(211)-oriented TiV₄W surface (space group F4̄3m, cubic) | r2SCAN meta-GGA | surface formation energy: 2.84 J/m^2